compound & space group & system & theory & remark & result \\
\hline
Ag$_2$Ga & P$\bar{6}$2m & - & SCAN & - & total density of states (TDOS) at E$_F$ 0.281 states/eV per atom \\
zirconium(III) nitride & P6$_3$/mmc & -1.5% (11$\bar{2}$0) biaxial strain, out-of-plane dimension fixed & r²SCAN & doubtful & average Fermi velocity 4.792 10⁵ m/s \\
ordered ZnS$_{0.5}$Se$_{0.5}$ & P3m1 & uniaxial [11$\bar{2}$0] strain of +1.5% & AM05 & - & E$_{strained}$ − E$_{unstrained}$ 1.148 meV atom⁻¹; uniaxial tensile stress (negative in compression) 1.249 GPa \\
ordered Sc$_{0.875}$Al$_{0.125}$N & C2/m & - & GGA-PBEsol & doubtful: it includes the strain energy of another functional's geometry & ΔE$_f$ -2.24 eV atom⁻¹ \\